Simulation summary

Compound; Space group; Theory; ΔE_mix vs. P-3m1 NiO₂ and P-3m1 PtO₂ [meV atom⁻¹]
NiO₄Pt; P2/m; BEEF-vdW; 16.20
NiO₈Pt₃; P-3m1; vdW-DF-C09; 17.76